| compound | space group | functional | specific isochoric heat capacity c_v at T = 298 K [J/(g K)] |
|---|---|---|---|
| Li3(TeO3)(OH) | P21/m | r2SCAN+rVV10 | 0.736 |